We ran r²SCAN on Cu1 In1 S3 Zr1 (Cmcm, No. 63) and found that its electrons per atom (filled shells, Cu 3d) is 9.6, its band centre from the valence band top (filled shells, Cu 3d) is -2.66 eV, its electrons per atom (filled shells, In 5s) is 1.8, its band centre from the valence band top (filled shells, In 5s) is -3.23 eV, its electrons per atom (filled shells, In 5p) is 0.9 and its electrons per atom (filled shells, Zr 4d) is 2.7.
We ran r²SCAN+U on Ca2 Cl2 Co1 O10 Te4 (P-1, No. 2) and found that its electrons per atom (filled shells, Co 3d) is 7.2, its band centre from the valence band top (filled shells, Co 3d) is -2.35 eV, its electrons per atom (filled shells, Te 5s) is 1.4, its band centre from the valence band top (filled shells, Te 5s) is -8.56 eV, its electrons per atom (filled shells, Te 5p) is 1.9 and its band centre from the valence band top (filled shells, Te 5p) is -4.55 eV.
When Cl2 Hg1 O2 Pb2 (C2/m, No. 12) is calculated with r²SCAN+rVV10, the electrons per atom (filled shells, O 2p) is 5.0, the band centre from the valence band top (filled shells, O 2p) is -2.93 eV, the electrons per atom (filled shells, Cl 3p) is 5.6 and the band centre from the valence band top (filled shells, Cl 3p) is -2.15 eV.
When Ga8 Pd3 Y3 (Immm, No. 71) is calculated with r²SCAN, the electrons per atom (filled shells, Ga 4p) is 2.2 and the band centre from the Fermi level (filled shells, Ga 4p) is -3.40 eV.
When Gd1 Hg2 Lu1 (P4/mmm, No. 123) is calculated with r²SCAN, the electrons per atom (filled shells, Lu 4f) is 14, the band centre from the Fermi level (filled shells, Lu 4f) is -5.70 eV, the electrons per atom (filled shells, Hg 5d) is 9.8 and the band centre from the Fermi level (filled shells, Hg 5d) is -7.80 eV.
We ran r²SCAN on F12 K1 Li4 Pd3 (Im-3, No. 204) and found that its electrons per atom (filled shells, K 3p) is 6.0, its band centre from the Fermi level (filled shells, K 3p) is -11.33 eV, its electrons per atom (filled shells, Pd 4d) is 8.3, its band centre from the Fermi level (filled shells, Pd 4d) is -1.90 eV, its electrons per atom (filled shells, F 2p) is 5.7 and its band centre from the Fermi level (filled shells, F 2p) is -4.20 eV.
We ran r²SCAN on Ca2 Ni5 Sb3 (Cmc2_1, No. 36) and found that its electrons per atom (filled shells, Ni 3d) is 9.0, its band centre from the Fermi level (filled shells, Ni 3d) is -1.77 eV, its electrons per atom (filled shells, Sb 5s) is 1.6, its band centre from the Fermi level (filled shells, Sb 5s) is -10.37 eV, its electrons per atom (filled shells, Sb 5p) is 4.1 and its band centre from the Fermi level (filled shells, Sb 5p) is -3.87 eV.
We ran r²SCAN on B6 Ta2 Yb1 (P6/mmm, No. 191) and found that its electrons per atom (filled shells, B 2p) is 2.5 and its band centre from the Fermi level (filled shells, B 2p) is -5.48 eV.